Crystal	Method	Remark	Site-to-site jump frequency per path along the second-easiest direction at 25 °C [s⁻¹]	Site-to-site jump frequency per path along the second-easiest direction at 100 °C [s⁻¹]	Site-to-site jump frequency per path along the second-easiest direction at 250 °C [s⁻¹]	Site-to-site jump frequency per path along the second-easiest direction at 400 °C [s⁻¹]
isolated B adatom on Rh(110)	transition-state theory on PBEsol	the same calculation in r2SCAN+rVV10 missed its lab check on barriers	2.4e-11	1.3e-06	0.31	300
a single Ir adatom on Ag(110)	transition-state theory on PBEsol with r²SCAN+rVV10's prefactor	the same calculation in r2SCAN+rVV10 missed its lab check on barriers; the adatom is metastable, as it's lower once it enters or rearranges the surface; functionals disagree on its spin	7.9e-28	7.3e-20	8.7e-11	9.4e-06